Simulation summary

With DFT-r2SCAN, we obtain for Li4MgSeO6 (C2) an energy spacing of the two uppermost valence bands of 0.01 eV.
Calculations on K3AlTe3 (P2_1/c, #14) with r2SCAN+rVV10 yield an energy spacing of the two uppermost valence bands of 0.00 eV.
Calculations on ordered Mg0.25Cd0.75Te (I-42m, #121) with r2SCAN+rVV10 yield an energy spacing of the two uppermost valence bands of 0.00 eV.
With r2SCAN+rVV10, we obtain for hexagonal Rb3Bi (P63/mmc) an energy spacing of the two uppermost valence bands of 0.00 eV.
With DFT-r2SCAN, we obtain for LiLaGeO4 (Pbcn) an energy spacing of the two uppermost valence bands of 0.00 eV.
With r2SCAN+rVV10, we obtain for Rb3CaPb2Cl9 (P-3m1, #164) an energy spacing of the two uppermost valence bands of 1.40 eV.
Calculations on Cs4Rb3AgF8 (C2/m, #12) with DFT-r2SCAN yield an energy spacing of the two uppermost valence bands of 0.44 eV.
With r2SCAN+rVV10, we obtain for AgSn2TeS3 (R-3m, #166) an energy spacing of the two uppermost valence bands of 0.81 eV.
Calculations on C16H16CdO10S (C2, #5) with r2SCAN+rVV10 yield an energy spacing of the two uppermost valence bands of 0.50 eV.
With DFT-r2SCAN, we obtain for Rb3Pa3UN8 (R-3m, #166) an energy spacing of the two uppermost valence bands of 0.00 eV.
With r2SCAN+rVV10, we obtain for KHC2O4 (P21/c) an energy spacing of the two uppermost valence bands of 0.00 eV.
With r2SCAN+rVV10, we obtain for C17H9F4N (P-1, #2) an energy spacing of the two uppermost valence bands of 0.26 eV.
With DFT-r2SCAN, we obtain for FrIF4 (I4/mcm, #140) an energy spacing of the two uppermost valence bands of 0.00 eV.
With DFT-r2SCAN, we obtain for HfTiRh2Sb2 (Pm, #6) an energy spacing of the two uppermost valence bands of 0.00 eV.
With DFT-r2SCAN, we obtain for Rb3K4AgF8 (C2/m, #12) an energy spacing of the two uppermost valence bands of 0.25 eV.
With DFT-r2SCAN, we obtain for CsNbO(P2O7) (P2_1/c, #14) an energy spacing of the two uppermost valence bands of 0.00 eV.